Computed values

CaNiN in P4$_2$/mmc, single-crystalline, (100) top surface, I ∥ [010], specularity parameter p = 0 at all surfaces; r²SCAN + a Boltzmann size-effect model (remark: not checked against measurements; its bulk resistivity comes from a calculation that missed its lab check); electrical resistivity as a 5 nm thin film at 295 K: 5.92 μΩ-cm; electrical resistivity as a 10 nm thin film at 295 K: 4.33 μΩ-cm; electrical resistivity as a 20 nm thin film at 295 K: 3.49 μΩ-cm
NiAs-type RhTe, (10$\bar{1}$1)-oriented single crystal, current in the (10$\bar{1}$1) plane at 90° to [$\bar{1}$2$\bar{1}$0], completely diffuse boundary scattering at the surfaces; r²SCAN + a Boltzmann size-effect model (remark: not checked against measurements; its bulk resistivity comes from a calculation that missed its lab check); electrical resistivity as a 5 nm thin film at 295 K: 29.7 μΩ-cm; electrical resistivity as a 10 nm thin film at 295 K: 25.7 μΩ-cm; electrical resistivity as a 20 nm thin film at 295 K: 23.8 μΩ-cm
Ti$_2$PbC MAX phase, single-crystalline, (10$\bar{1}$0) top surface, I ∥ [$\bar{1}$2$\bar{1}$0], specularity parameter p = 0 at all surfaces; r²SCAN + a Boltzmann size-effect model (remark: not checked against measurements; its bulk resistivity comes from a calculation that missed its lab check); electrical resistivity as a 5 nm thin film at 295 K: 25.0 μΩ-cm; electrical resistivity as a 10 nm thin film at 295 K: 19.8 μΩ-cm; electrical resistivity as a 20 nm thin film at 295 K: 17.1 μΩ-cm
LuPdAl in P$\bar{6}$2m, (10$\bar{1}$0)-oriented single crystal, current in the (10$\bar{1}$0) plane at 90° to [0001], completely diffuse boundary scattering at the surfaces; PBEsol + a Boltzmann size-effect model (remark: not checked against measurements; its bulk resistivity comes from a calculation that missed its lab check; the lattice has imaginary phonons at 295 K in one or more functionals); electrical resistivity as a 5 nm thin film at 295 K: 56.2 μΩ-cm; electrical resistivity as a 10 nm thin film at 295 K: 47.5 μΩ-cm; electrical resistivity as a 20 nm thin film at 295 K: 43.0 μΩ-cm
ScOs$_2$ in P6$_3$/mmc, single-crystalline, (0001) top surface, I ∥ [11$\bar{2}$0], specularity parameter p = 0 at all surfaces; r²SCAN + a Boltzmann size-effect model (remark: not checked against measurements; its bulk resistivity comes from a calculation that missed its lab check; the mean free path is too short for Boltzmann transport to be reliable); electrical resistivity as a 5 nm thin film at 295 K: 119 μΩ-cm; electrical resistivity as a 10 nm thin film at 295 K: 112 μΩ-cm; electrical resistivity as a 20 nm thin film at 295 K: 108 μΩ-cm
CrB-type NbB in Cmcm, (010)-oriented single crystal, current in the (010) plane at 90° to [001], completely diffuse boundary scattering at the surfaces; r²SCAN + a Boltzmann size-effect model (remark: not checked against measurements; its bulk resistivity comes from a calculation that missed its lab check); electrical resistivity as a 5 nm thin film at 295 K: 33.5 μΩ-cm; electrical resistivity as a 10 nm thin film at 295 K: 23.6 μΩ-cm; electrical resistivity as a 20 nm thin film at 295 K: 18.0 μΩ-cm
AuIn$_2$ in Fm$\bar{3}$m, single-crystalline, (111) top surface, I ∥ [10$\bar{1}$], specularity parameter p = 0 at all surfaces; r²SCAN + a Boltzmann size-effect model (remark: not checked against measurements; its bulk resistivity comes from a calculation that missed its lab check); electrical resistivity as a 5 nm thin film at 295 K: 19.8 μΩ-cm; electrical resistivity as a 10 nm thin film at 295 K: 13.8 μΩ-cm; electrical resistivity as a 20 nm thin film at 295 K: 10.6 μΩ-cm
W5Si3 in I4/mcm, (001) top surface, current along [100], single crystal with fully diffuse surfaces; r²SCAN + a Boltzmann size-effect model (remark: not checked against measurements; its bulk resistivity comes from a calculation that missed its lab check); electrical resistivity as a 5 nm thin film at 295 K: 55.7 μΩ-cm; electrical resistivity as a 10 nm thin film at 295 K: 50.1 μΩ-cm; electrical resistivity as a 20 nm thin film at 295 K: 47.4 μΩ-cm
CsCl-type LiAg in Pm-3m, averaged over orientations, single crystal with fully diffuse surfaces; r²SCAN + spin-orbit coupling + a Boltzmann size-effect model (remark: not checked against measurements; its bulk resistivity comes from a calculation that missed its lab check); electrical resistivity as a 5 nm thin film at 295 K: 17.7 μΩ-cm; electrical resistivity as a 10 nm thin film at 295 K: 12.9 μΩ-cm; electrical resistivity as a 20 nm thin film at 295 K: 10.3 μΩ-cm; electrical resistivity as a 50 nm thin film at 295 K: 8.69 μΩ-cm
tetragonal Mo5Si3 in I4/mcm, (110) top surface, current in that plane and perpendicular to [001], single crystal with fully diffuse surfaces; r²SCAN + a Boltzmann size-effect model (remark: not checked against measurements; its bulk resistivity comes from a calculation that missed its lab check); electrical resistivity as a 5 nm thin film at 295 K: 49.0 μΩ-cm; electrical resistivity as a 10 nm thin film at 295 K: 44.2 μΩ-cm; electrical resistivity as a 20 nm thin film at 295 K: 41.8 μΩ-cm
Ni$_5$Al$_3$ in Cmmm, orientation average, monocrystalline, completely diffuse surface scattering, lattice constant a < b; r²SCAN + a Boltzmann size-effect model (remark: not checked against measurements; its bulk resistivity comes from a calculation that missed its lab check); electrical resistivity as a 5 nm thin film at 295 K: 26.5 μΩ-cm; electrical resistivity as a 10 nm thin film at 295 K: 20.1 μΩ-cm; electrical resistivity as a 20 nm thin film at 295 K: 16.7 μΩ-cm; electrical resistivity as a 50 nm thin film at 295 K: 14.6 μΩ-cm
Pt$_2$Al$_3$ in P$\bar{3}$m1, orientation-averaged, single crystal, diffuse surface scattering (p = 0); PBEsol + a Boltzmann size-effect model (remark: not checked against measurements; its bulk resistivity comes from a calculation that missed its lab check); electrical resistivity as a 5 nm thin film at 295 K: 22.7 μΩ-cm; electrical resistivity as a 10 nm thin film at 295 K: 15.3 μΩ-cm; electrical resistivity as a 20 nm thin film at 295 K: 11.1 μΩ-cm; electrical resistivity as a 50 nm thin film at 295 K: 8.32 μΩ-cm
Nb$_2$B$_3$ in Cmcm, (010)-oriented single crystal, current in the (010) plane at 90° to [001], completely diffuse boundary scattering at the surfaces; r²SCAN + a Boltzmann size-effect model (remark: not checked against measurements; its bulk resistivity comes from a calculation that missed its lab check); electrical resistivity as a 5 nm thin film at 295 K: 20.0 μΩ-cm; electrical resistivity as a 10 nm thin film at 295 K: 15.9 μΩ-cm; electrical resistivity as a 20 nm thin film at 295 K: 13.7 μΩ-cm
CuAu I, (101)-oriented single crystal, current in the (101) plane at 90° to [010], completely diffuse boundary scattering at the surfaces; RPBE + a Boltzmann size-effect model (remark: not checked against measurements; its bulk resistivity comes from a calculation that missed its lab check; the lattice has imaginary phonons at 295 K in one or more functionals); electrical resistivity as a 5 nm thin film at 295 K: 10.4 μΩ-cm; electrical resistivity as a 10 nm thin film at 295 K: 7.02 μΩ-cm; electrical resistivity as a 20 nm thin film at 295 K: 5.24 μΩ-cm
C54 TiGe$_2$ in Fddd, (010) top surface, in-plane current perpendicular to [100], single crystal, fully diffuse surfaces, axes chosen so that a < b < c; r²SCAN + a Boltzmann size-effect model (remark: not checked against measurements; its bulk resistivity comes from a calculation that missed its lab check); electrical resistivity as a 5 nm thin film at 295 K: 22.0 μΩ-cm; electrical resistivity as a 10 nm thin film at 295 K: 17.9 μΩ-cm; electrical resistivity as a 20 nm thin film at 295 K: 15.7 μΩ-cm
hcp Pb in P63/mmc, (10-11) top surface, current in that plane and perpendicular to [-12-10], single crystal with fully diffuse surfaces; r²SCAN + a Boltzmann size-effect model (remark: the phonons aren't converged; the lattice has imaginary phonons at 295 K in one or more functionals); electrical resistivity as a 5 nm thin film at 295 K: 35.8 μΩ-cm; electrical resistivity as a 10 nm thin film at 295 K: 30.3 μΩ-cm; electrical resistivity as a 20 nm thin film at 295 K: 27.7 μΩ-cm
Mg2Cu in Fddd, (001) top surface, current in that plane and perpendicular to [110], single crystal with fully diffuse surfaces, with a the shortest axis and c the longest; r²SCAN + a Boltzmann size-effect model (remark: not checked against measurements; its bulk resistivity comes from a calculation that missed its lab check); electrical resistivity as a 5 nm thin film at 295 K: 16.6 μΩ-cm; electrical resistivity as a 10 nm thin film at 295 K: 11.5 μΩ-cm; electrical resistivity as a 20 nm thin film at 295 K: 8.58 μΩ-cm
FeB-type HfSi, (101)-oriented single crystal, current in the (101) plane at 90° to [010], completely diffuse boundary scattering at the surfaces; r²SCAN + a Boltzmann size-effect model (remark: not checked against measurements; its bulk resistivity comes from a calculation that missed its lab check); electrical resistivity as a 5 nm thin film at 295 K: 48.6 μΩ-cm; electrical resistivity as a 10 nm thin film at 295 K: 34.5 μΩ-cm; electrical resistivity as a 20 nm thin film at 295 K: 26.6 μΩ-cm
D022 TaNi$_3$, single-crystalline, (111) top surface, I ∥ [1$\bar{1}$0], specularity parameter p = 0 at all surfaces; r²SCAN + a Boltzmann size-effect model (remark: not checked against measurements; its bulk resistivity comes from a calculation that missed its lab check); electrical resistivity as a 5 nm thin film at 295 K: 24.7 μΩ-cm; electrical resistivity as a 10 nm thin film at 295 K: 17.1 μΩ-cm; electrical resistivity as a 20 nm thin film at 295 K: 12.9 μΩ-cm
khatyrkite (CuAl$_2$), single-crystalline, (110) top surface, I ∥ [001], specularity parameter p = 0 at all surfaces; r²SCAN + a Boltzmann size-effect model (remark: not checked against measurements; its bulk resistivity comes from a calculation that missed its lab check); electrical resistivity as a 5 nm thin film at 295 K: 10.6 μΩ-cm; electrical resistivity as a 10 nm thin film at 295 K: 8.34 μΩ-cm; electrical resistivity as a 20 nm thin film at 295 K: 6.90 μΩ-cm
LiPdIn$_2$ in Fm$\bar{3}$m, orientation-averaged, single crystal, diffuse surface scattering (p = 0); r²SCAN + spin-orbit coupling + a Boltzmann size-effect model (remark: not checked against measurements; its bulk resistivity comes from a calculation that missed its lab check); electrical resistivity as a 5 nm thin film at 295 K: 21.7 μΩ-cm; electrical resistivity as a 10 nm thin film at 295 K: 15.9 μΩ-cm; electrical resistivity as a 20 nm thin film at 295 K: 12.8 μΩ-cm; electrical resistivity as a 50 nm thin film at 295 K: 10.9 μΩ-cm
OsAl in Pm-3m, averaged over orientations, single crystal with fully diffuse surfaces; r²SCAN + a Boltzmann size-effect model (remark: not checked against measurements; its bulk resistivity comes from a calculation that missed its lab check); electrical resistivity as a 5 nm thin film at 295 K: 12.1 μΩ-cm; electrical resistivity as a 10 nm thin film at 295 K: 9.27 μΩ-cm; electrical resistivity as a 20 nm thin film at 295 K: 7.79 μΩ-cm; electrical resistivity as a 50 nm thin film at 295 K: 6.94 μΩ-cm
ScGe$_2$ in Cmcm, orientation-averaged, single crystal, diffuse surface scattering (p = 0); RPBE + a Boltzmann size-effect model (remark: not checked against measurements; its bulk resistivity comes from a calculation that missed its lab check); electrical resistivity as a 5 nm thin film at 295 K: 35.1 μΩ-cm; electrical resistivity as a 10 nm thin film at 295 K: 28.1 μΩ-cm; electrical resistivity as a 20 nm thin film at 295 K: 24.6 μΩ-cm; electrical resistivity as a 50 nm thin film at 295 K: 22.6 μΩ-cm
L10 TiGa, single-crystalline, (100) top surface, I ∥ [010], specularity parameter p = 0 at all surfaces; r²SCAN + a Boltzmann size-effect model (remark: not checked against measurements; its bulk resistivity comes from a calculation that missed its lab check); electrical resistivity as a 5 nm thin film at 295 K: 17.1 μΩ-cm; electrical resistivity as a 10 nm thin film at 295 K: 14.6 μΩ-cm; electrical resistivity as a 20 nm thin film at 295 K: 13.2 μΩ-cm